Calculated properties

r2SCAN+rVV10 gives La$_{5}$As$_{4}$Te (space group C2/m, monoclinic) an interband ε$_{2}$ at 0.5 eV of 0.82, an interband ε$_{2}$ at 0.75 eV of 0.24, an interband ε$_{2}$ at 1 eV of 0.15, an interband ε$_{2}$ at 1.25 eV of 0.21, an interband ε$_{2}$ at 1.5 eV of 1.6 and an interband ε$_{2}$ at 2 eV of 7.7.
DFT (r2SCAN) gives zirconium aluminum carbide (Zr$_{5}$Al$_{2}$C$_{3}$) (space group R$\bar{3}$m, rhombohedral) an interband ε$_{2}$ at 0.5 eV of 34, an interband ε$_{2}$ at 0.75 eV of 27, an interband ε$_{2}$ at 1 eV of 21, an interband ε$_{2}$ at 1.25 eV of 18, an interband ε$_{2}$ at 1.5 eV of 18 and an interband ε$_{2}$ at 2 eV of 13.
DFT (r2SCAN) predicts that SrCaZn2Sn2 (space group P-3m1) has an interband ε$_{2}$ at 3 eV of 11 and an interband ε$_{2}$ at 5 eV of 5.6.
r2SCAN+rVV10 gives the Ba-Y-Ag-Bi compound Ba$_{2}$YAg$_{3}$Bi$_{4}$ (space group P$\bar{4}$m2, tetragonal) an interband ε$_{2}$ at 3 eV of 14 and an interband ε$_{2}$ at 5 eV of 5.7.
DFT (r2SCAN) gives rhodium tin phosphide (Rh$_{5}$SnP) (space group P4/mmm, tetragonal) an interband ε$_{2}$ at 3 eV of 15 and an interband ε$_{2}$ at 5 eV of 6.8.
DFT (r2SCAN) predicts that the La-Cu-Ag compound La$_{6}$CuAg$_{5}$ (space group Cmmm, orthorhombic) has an interband ε$_{2}$ at 0.5 eV of 37, an interband ε$_{2}$ at 0.75 eV of 28, an interband ε$_{2}$ at 1 eV of 21, an interband ε$_{2}$ at 1.25 eV of 18, an interband ε$_{2}$ at 1.5 eV of 15 and an interband ε$_{2}$ at 2 eV of 12.
DFT (r2SCAN) predicts that Y8GaGe5 (space group I-4) has an interband ε$_{2}$ at 3 eV of 9.9 and an interband ε$_{2}$ at 5 eV of 8.3.
DFT (r2SCAN) gives strontium rhodium gallium germanide (SrRh$_{2}$GaGe) (space group P4/nmm, tetragonal) an interband ε$_{2}$ at 3 eV of 10 and an interband ε$_{2}$ at 5 eV of 4.5.
DFT (r2SCAN) predicts that the Y-Au-Al compound Y$_{3}$Au$_{8}$Al$_{3}$ (space group C2/m, monoclinic) has an interband ε$_{2}$ at 0.5 eV of 96, an interband ε$_{2}$ at 0.75 eV of 60, an interband ε$_{2}$ at 1 eV of 45, an interband ε$_{2}$ at 1.25 eV of 36, an interband ε$_{2}$ at 1.5 eV of 26 and an interband ε$_{2}$ at 2 eV of 13.
DFT (r2SCAN) predicts that the Ti-Co-Ga compound TiCoGa (space group P$\bar{6}$2m, hexagonal) has an interband ε$_{2}$ at 3 eV of 22 and an interband ε$_{2}$ at 5 eV of 8.3.
DFT (r2SCAN) gives the Au-In-Sn-Bi compound Au$_{4}$InSnBi$_{2}$ (space group Imma, orthorhombic) an interband ε$_{2}$ at 3 eV of 5.8 and an interband ε$_{2}$ at 5 eV of 3.3.
DFT (r2SCAN) gives ZrMn2C2 (space group P-3m1) an interband ε$_{2}$ at 3 eV of 11 and an interband ε$_{2}$ at 5 eV of 15.